{"compound": "Zn5Co", "space_group": "R32, #155", "method": "hybrid DFT (HSE06)", "V/N [A^3/atom]": 13.3}
{"compound": "ordered Cd0.5Hg0.5S0.5Te0.5", "space_group": "R3m, #160", "method": "MACE-MPA-0 (machine-learned potential)", "arithmetic mean of the Voigt and Reuss shear moduli [GPa]": 14.25, "E_VRH [GPa]": 38.05, "single-crystal elastic constant C11 [GPa]": 61.75, "single-crystal elastic constant C12 [GPa]": 29.32, "single-crystal elastic constant C13 [GPa]": 23.85, "single-crystal elastic constant C33 [GPa]": 69.51}
{"compound": "Ga2STe2", "space_group": "Imm2", "system": "at 2 GPa", "method": "DFT (r2SCAN)", "calculated E_gap [eV]": 1.66}
{"compound": "Ga2BAs3", "space_group": "P3m1", "method": "DFT (r2SCAN)", "V/N [A^3/atom]": 19.7}
{"compound": "CuScCaTe3", "space_group": "P2_1/m, #11", "system": "cell parameters taken from SrScCuTe3", "method": "DFT (r2SCAN)", "calculated E_gap [eV]": 0.47}
{"compound": "ordered Cs0.25Rb0.75Sr0.5Ca0.5As", "space_group": "Fmm2, #42", "method": "SevenNet-l3i5 (machine-learned potential)", "V/N [A^3/atom]": 39.0}
{"compound": "ordered Ge0.4Si0.6", "space_group": "Imm2, #44", "method": "GFN1-xTB (tight binding)", "V/N [A^3/atom]": 22.9}
{"compound": "PtPd2MnO6", "space_group": "Cmmm, #65", "system": "(001) biaxial strain, ε∥ = +1.5%, ε⊥ = 0", "method": "MACE-MPA-0 (machine-learned potential)", "remark": "without LO-TO splitting", "top zone-centre optical mode [cm^-1]": 595}
{"compound": "YPd3P", "space_group": "I4mm", "method": "DFT-PBEsol", "calculated E_gap [eV]": 0.00}
{"compound": "ordered InAs0.4Sb0.6", "space_group": "R3m, #160", "system": "(11-20) biaxial strain, ε = +0.75%", "method": "DFT (r2SCAN)", "lattice strain perpendicular to the (11-20) planes [%]": -0.563}
{"compound": "TiPbF6", "space_group": "Fm-3m, #225", "system": "cell parameters taken from CaTiF6", "method": "DFT-PBEsol", "remark": "without LO-TO splitting", "top zone-centre optical mode [cm^-1]": 726}
{"compound": "TaLi2NaO4", "space_group": "C2/m, #12", "method": "DFT-PBEsol", "ΔHf [eV atom⁻¹]": -2.39}